Simulation summary

With r2SCAN meta-GGA, we obtain for an In atom (with a share of the trapped electrons; neighbours O at 2.15, 2.16, 2.21 and 2.23 Å; nearest metal In at 2.89 Å; 2.04 Å from the defect) at an O vacancy (charge 0; the missing O was bonded to 2 In and 1 Ga; nearest metals In at 1.9 Å, In at 2.0 Å, Ga at 2.9 Å, Zn at 3.9 Å and Zn at 4.0 Å) in amorphous InGaZnO4 of low density (5.53 g/cm³) (remark: such values missed their lab check, which had only other elements; a learned potential made the glass) a quadrupole coupling C_Q of ¹¹⁵In of 222 MHz and a field-gradient asymmetry η of 0.70.